Computed values

Q: What does r2SCAN+rVV10 on rescaled r2SCAN geometries give for interstitial I in NiSi [Pnma] (another low site, I takes a site of Si and pushes that atom out, I next to 5 Ni and 4 Si, one Si atom moved from its own site to a site of Ni, host Ni displaced off the lattice sites, 0.26 Å from the nearest ideal Si site) (remark: not checked against measurements; the lowest interstitial has a host atom off its site, which may take a high barrier to reach; the small cell strains the interstitial, raising its energy)?
A: The ΔE vs. r2SCAN ground-state site (I coordinated by 5 Ni + 3 Si, one Si relocated to the Ni sublattice, off-site host Ni), excl. ZPE is 0.11 eV.

Task: estimate the DFT (r2SCAN) result for Cl_i in moly disilicide [#139] (alternative low-energy site, Cl kicks out a host Si atom and occupies its site, coordinated by 5 Mo and 5 Si, 0.22 Å from the nearest ideal Si position, with host Si displaced off-lattice) (remark: not checked against measurements).
Answer: E − E_ref (no ZPE, ref. = most stable site in r2SCAN, with Cl adjacent to 2 Mo + 6 Si) 0.07 eV

Task: estimate the DFT (r2SCAN) result for S_i in titanium disilicide [#63] (additional low-lying site, S located 1.13 Å from the nearest unrelaxed Si position and adjacent to 2 Si and 3 Ti, host Si relaxed away from the lattice sites) (remark: not checked against measurements).
Answer: E − E_ref (no ZPE, ref. = most stable site in r2SCAN, with S adjacent to 3 Si + 2 Ti) 0.04 eV

Q: What does r2SCAN+rVV10 on rescaled r2SCAN geometries give for B_i in dinickel silicide [#62] (another low-energy site, B coordinated by 6 Ni and 3 Si, 1.30 Å from the closest ideal Si lattice site) (remark: not checked against measurements)?
A: The E − E_ref (no ZPE, ref. = most stable site in r2SCAN, with B adjacent to 5 Ni + 3 Si) is 0.08 eV.

Q: What does r2SCAN+rVV10 on rescaled r2SCAN geometries give for interstitial Ar in Ti2N [P42/mnm] (another low site, Ar next to 8 Ti and 4 N, 1.93 Å from the nearest ideal Ti site) (remark: not checked against measurements)?
A: The E − E_ref (no ZPE, ref. = most stable site in r2SCAN, with Ar adjacent to 6 Ti + 6 N) is 0.03 eV.

Task: estimate the RPBE on rescaled r2SCAN geometries result for S_i in tantalum heminitride [#162] (S in another low-energy site, 6×Ta + 1×N coordination, host N moved off the lattice sites, 2.07 Å away from the nearest ideal Ta site) (remark: not checked against measurements; the lowest interstitial has a host atom off its site, which may take a high barrier to reach).
Answer: energy relative to the most stable r2SCAN site (S with 6 Ta and 1 N neighbors, host N displaced off the lattice sites) excluding zero-point energy 0.06 eV

Q: What does r2SCAN+rVV10 on rescaled r2SCAN geometries give for I_i in trinickel aluminide [#221] (another low site, I takes a site of Al and pushes that atom out, I next to 11 Ni, one Al atom moved from its own site to a site of Ni, host Ni displaced off the lattice sites, 0.32 Å from the nearest ideal Al site) (remark: not checked against measurements; run without spin, though r2SCAN would give the crystal moments; the lowest interstitial has a host atom off its site, which may take a high barrier to reach; the small cell strains the interstitial, raising its energy)?
A: The relative energy (above r2SCAN's most stable site, which has I next to 12 Ni, one Al atom moved from its own site to a site of Ni, host Ni displaced off the lattice sites; without zero-point energy) is 0.02 eV.

Task: estimate the DFT (r2SCAN) result for interstitial B in Ta2C [P-3m1] (another low site, B takes a site of C and pushes that atom out, B next to 6 Ta and 1 C, host C displaced off the lattice sites, 0.11 Å from the nearest ideal C site) (remark: not checked against measurements).
Answer: E − E_ref (no ZPE, ref. = most stable site in r2SCAN, with B adjacent to 6 Ta + 2 C) 0.02 eV

Q: What does DFT (r2SCAN) give for Ar_i in zirconium disilicide [#63] (alternative low-energy site, Ar kicks out a host Si atom and occupies its site, coordinated by 2 Zr and 7 Si, 0.66 Å from the nearest ideal Si position, with host Si displaced off-lattice) (remark: not checked against measurements)?
A: The energy relative to the most stable r2SCAN site (Ar with 2 Zr and 7 Si neighbors, host Si displaced off the lattice sites) excluding zero-point energy is 0.03 eV.

Task: estimate the RPBE on rescaled r2SCAN geometries result for I_i in Ni2Al3 [#164] (alternative low-energy I site with 6 Al + 4 Ni neighbours, host Al/Ni atoms pushed off their lattice sites, 0.71 Å from the closest ideal Al site) (remark: not checked against measurements; the lowest interstitial has a host atom off its site, which may take a high barrier to reach).
Answer: energy relative to the most stable r2SCAN site (I with 6 Ni and 6 Al neighbors, host Al displaced off the lattice sites) excluding zero-point energy -0.02 eV

Task: estimate the DFT (r2SCAN) result for Cl_i in tungsten monocarbide [#187] (alternative low-energy site, Cl kicks out a host C atom and occupies its site, coordinated by 6 W and 9 C, 0.05 Å from the nearest ideal C position, with host C displaced off-lattice) (remark: not checked against measurements; the small cell strains the interstitial, raising its energy).
Answer: energy relative to the most stable r2SCAN site (Cl with 6 W and 9 C neighbors, host C displaced off the lattice sites) excluding zero-point energy 0.12 eV

Q: What does PBEsol on rescaled r2SCAN geometries give for Cl_i in iridium monosilicide [#62] (additional low-lying site, Cl located 0.74 Å from the nearest unrelaxed Si position and adjacent to 2 Si and 3 Ir, host Si relaxed away from the lattice sites) (remark: not checked against measurements; the small cell strains the interstitial, raising its energy)?
A: The ΔE vs. r2SCAN ground-state site (Cl coordinated by 1 Si + 3 Ir, off-site host Si), excl. ZPE is -0.11 eV.

Q: What does PBEsol on rescaled r2SCAN geometries give for interstitial Br in Cu [Fm-3m] (another low site, Br takes a site of Cu and pushes that atom out, Br next to 9 Cu, host Cu displaced off the lattice sites, 0.53 Å from the nearest ideal Cu site) (remark: not checked against measurements; the small cell strains the interstitial, raising its energy)?
A: The energy relative to r2SCAN's most stable site (Br next to 6 Cu, host Cu displaced off the lattice sites), without zero-point energy is 0.09 eV.

Task: estimate the RPBE on rescaled r2SCAN geometries result for He_i in palladium [#225] (a further low-energy defect structure, 3 Pd adjacent to the He atom, which lies 1.42 Å from the closest ideal Pd site) (remark: not checked against measurements; run without spin, though r2SCAN would give the crystal moments).
Answer: energy relative to the most stable r2SCAN site (He with 6 Pd neighbors) excluding zero-point energy 0.12 eV